Within HSE06, Na$_{5}$AuBr$_{2}$Cl$_{2}$ [No. 12] is found to have a Na$_{5}$AuCl$_{4}$–Na$_{5}$AuBr$_{4}$ mixing energy (C2/m endmembers as reference) of 3.592 meV/atom.

Na$_{5}$AuBrCl$_{3}$ [No. 8] was studied in SCAN (remark: doubtful: it includes the strain energy of another functional's geometry), where its Na$_{5}$AuCl$_{4}$–Na$_{5}$AuBr$_{4}$ mixing energy (C2/m endmembers as reference) equals 3.171 meV/atom.